Computed values

Crystal & Case & Theory & Remark & Result \\
\hline
the reaction SiCl2CH3* → SiClCH3* + Cl* on Si-terminated ZrSi2(021) (axes c < a < b) & - & harmonic transition-state theory on optB88-vdW//rev-vdW-DF2 & the same calculation in rev-vdW-DF2 missed its lab check on barriers; the barrier may be too low, as DFT didn't follow the whole path & log₁₀ of the forward rate constant k$_{f}$ (s⁻¹) at 200 °C 7.8; log₁₀ of the forward rate constant k$_{f}$ (s⁻¹) at 300 °C 8.6; log₁₀ of the forward rate constant k$_{f}$ (s⁻¹) at 400 °C 9.2; log10 of the site-normalized backward rate constant in s⁻¹ at unit coverages, 300 °C 4.6 \\
the hcp Ru(0001) / C40 TaSi2(0001) junction & listed from the bottom up, matched at 3:1 surface cells, strained by up to 1%, close-packed rows parallel & r2SCAN meta-GGA & this method missed its lab check; an idealized interface & work of adhesion between lower Ru and upper TaSi$_{2}$ 5.33 J/m2 \\